First-principles data

When the (01-1) surface of BiCuS (P1) is calculated with r²SCAN, the E_surf is 0.30 J/m2. We ran r²SCAN on the Ag1 Cu4 Tb1(111) surface (F-43m, #216) (another cut) and found that its E_surf is 1.51 J/m2. We ran r²SCAN on the (101) surface of BaAu2SnSe4 (P422) and found that its E_surf is 0.47 J/m2. We ran r²SCAN on the Pt2 Ta1(001) surface (Cmcm, #63) and found that its E_surf is 2.42 J/m2. When the Cd4 In2 Mg13 Te18(332) surface (Pmm2, #25) is calculated with r²SCAN, the E_surf is 0.32 J/m2. We ran r²SCAN on the Ir1 Re1 Si2(10-2) surface (P2₁, #4) and found that its E_surf is 2.12 J/m2. When the In4 S1 Se5(110) surface (C2/m, #12) is calculated with r²SCAN, the E_surf is 0.16 J/m2. We ran r2SCAN+rVV10 on the B1 F8 Sb1(112) surface (Cmcm, #63) and found that its E_surf is 0.13 J/m2. We ran r²SCAN on the (032) surface of AgCuZnSiS4 (Pc) (remark: perhaps lowered by a distortion) and found that its E_surf is 0.40 J/m2. We ran r2SCAN+rVV10 on the Na1 Te2 Y1(0001) surface (R-3m, #166) (remark: may be polar) and found that its E_surf is 0.97 J/m2. We ran r²SCAN on the (10-14) surface of InAl(BO3)2 (R-3) and found that its E_surf is 0.96 J/m2. When the Mo1 Sc1 W2(210) surface (F-43m, #216) is calculated with r²SCAN, the E_surf is 2.40 J/m2.